HfCl4 adsorbed on 4H-SiC(0001), with one H on each top Si atom, coverage 1.02 per nm², intact by CCSD(T)-corrected RPA+rSE//r2SCAN+rVV10 (remark: not checked against measurements; the cluster correction is less sure than usual) => adsorption energy (negative if bound) -0.30 eV
InGaZnO₄ in the amorphous phase, O atom (bonded to 1 In, 1 Ga and 1 Zn; 2.62 Å from the defect) at an O vacancy holding one H (charge +1; as H on metal; the missing O was bonded to 1 Ga and 2 Zn; nearest metals Zn at 1.9 Å, Zn at 2.1 Å, Ga at 2.1 Å, Zn at 2.8 Å and In at 3.3 Å) by r2SCAN (remark: not checked against measurements; a learned potential made the glass; includes a lasting rearrangement of the glass; without the cell's charged background, about 0.2 eV higher per unit of positive charge; with the core hole its sign may differ) => initial-state O 1s binding-energy shift (relative to its element's mean in the defect-free film) 0.06 eV, initial-state O 1s binding-energy shift (relative to the same atom without the defect) 0.30 eV
bcc Mo(110) / L12 Al3Zr(111) junction, listed from the bottom up, matched at 12:3 surface cells, strained by up to 2.9%, close-packed rows parallel by r2SCAN + Landauer transport (remark: this method missed its lab check on sharp joins of pure metals; an idealized interface) => specific resistance 1.65 fΩ m², mean electron reflection probability (incident from the lower Mo) 67.7 %, mean electron reflection probability (incident from the upper Al3Zr) 52.5 %, Landauer conductance per area 0.3637 ×10¹⁵ S/m²
hydroxylated α-cristobalite SiO₂(101) with 4.9 single silanols per nm², etch step (*O)2(*S)SiF + HF(g) + HF(g) → (*O)(*S)SiF2 + *OH + HF(g) (HF breaking the Si-O back bond, with a second HF as the proton's relay; S in place of one of the site's O neighbours), 1.63 nm² cell by rev-vdW-DF2//r2SCAN+rVV10 (remark: not checked against measurements; a better way to the gas may need less) => desorption energy of the gaseous product 0.59 eV
O-site F in amorphous Ga-Zn mixed oxide ([Ga]:[Zn] = 1:5), at an O site originally bonded to Ga at 1.84 Å, Zn at 1.96 Å, Zn at 2.06 Å, Zn at 2.15 Å, Fermi level at the conduction band minimum, against ½F2 and ½O2 by HSE06 (remark: a learned potential made the glass; not checked against measurements; one site in one model) => formation energy (charge +1) -0.30 eV
reaction Ru(EtCp)(dmpd)* + O* → Ru(dmpd)* + cyclo[C(CH2CH3)(O)CHCHCHCH]* on Ru(0001) precovered with 5.0 O per nm², 1.59 nm² cell, dmpd: 2,4-dimethylpentadienyl by harmonic transition-state theory on RPBE//rev-vdW-DF2 (remark: a lower path, on which other bonds change too, may exist; DFT didn't follow the whole path; may be too fast, as any rise to the separated fragments isn't counted) => log10 of the forward rate constant in s⁻¹ (200 °C, per site at unit coverages) -7.2, log10 of the forward rate constant in s⁻¹ (300 °C, per site at unit coverages) -3.6, log10 of the forward rate constant in s⁻¹ (400 °C, per site at unit coverages) -1.2
zinc-blende SiC (3C, F-43m) with 3.7% Ga substitution on the Si sublattice (1.8×10²¹ dopants/cm³), periodic array of neutral dopants, at the undoped r2SCAN lattice, no spin-orbit coupling by TASK on r2SCAN geometries (remark: the same calculation in HSE06 missed its lab check) => optical effective mass (undoped host with as many holes in rigid bands) 0.679 m_e, unscreened plasma energy (undoped host with as many holes in rigid bands) 1.91 eV
P at a Σ17(530)[001] STGB of bcc Mo, one solute atom per 0.87 nm² by r2SCAN (remark: not checked against measurements) => free-surface segregation energy from a substitutional site in bulk Mo (negative if bound) (solute at its most stable site on either fracture surface) -3.39 eV
NO adsorbed on Al-terminated θ-CuAl₂(001), 1.46 nm² cell by RPBE//rev-vdW-DF2 (remark: not checked against measurements; lies above a mixture of thinner and denser layers in rev-vdW-DF2) => mean adsorption energy per adsorbate (negative if bound) (2.7 per nm²) -2.62 eV
C5H5* → cyclo[CCHCHCHCH]* + H* on Co/Si-terminated CoSi₂(110) by harmonic transition-state theory on rev-vdW-DF2 (remark: this method missed its lab check on barriers) => log10 of the forward rate constant in s⁻¹ (200 °C) 2.4, log10 of the forward rate constant in s⁻¹ (300 °C) 4.4, log10 of the forward rate constant in s⁻¹ (400 °C) 5.9, log10 of the backward rate constant in s⁻¹ (300 °C, per site at unit coverages) 5.7
isolated neutral Zn–Pt atom pair, lowest electronic state found, relative to the separate atoms by scalar-relativistic Hartree-Fock (remark: not checked against measurements) => interaction energy (0.35 Å apart) 8142.1 eV, interaction energy (0.4 Å apart) 5539.5 eV, interaction energy (0.45 Å apart) 3902.0 eV, interaction energy (0.5 Å apart) 2807.0 eV, interaction energy (0.6 Å apart) 1472.8 eV, interaction energy (0.7 Å apart) 805.6 eV
gaseous AlBr3(NH2Me) by PBE0-D3(BJ) => dipole moment 6.20 D, HOMO energy -7.85 eV, calculated HOMO-LUMO gap 6.89 eV, zero-point energy 189.3 kJ/mol, standard entropy at 298 K 429 J/(mol K), harmonic wavenumber of the strongest infrared band 1065 cm-1
an O vacancy near the interface of SiO2 on Si(111), 3.8 Å into the amorphous SiO2 from interface 2, at a site bonded to 2 Si by TASK (remark: one site in one model; shallow levels aren't counted) => stable charge across the gap of Si 0.00 e
uncovered Rh(111) surface, reaction GeH4 → GeH3* + H* (dissociative adsorption), 0.99 nm² cell by RPBE//r2SCAN+rVV10 (remark: not checked against measurements; its electronic state is in doubt; other bonds change too; r2SCAN+rVV10's magnetism here may be an artefact) => reaction energy (from the separated reactants to the product) -2.59 eV
dissociative attachment of a free electron to NbBr₃ (gas phase, products NbBr₂⁻ and Br) by ωB97M-V//ωB97X-D3(BJ) (remark: not checked against measurements; a ground state's spin is unsure) => thermochemical threshold energy at 0 K 1.93 eV
Ir (Fm-3m), randomly placed interstitial C atoms, 12.0 per 100 lattice sites by PBEsol => density of states at the Fermi level 1.0 states/(eV atom)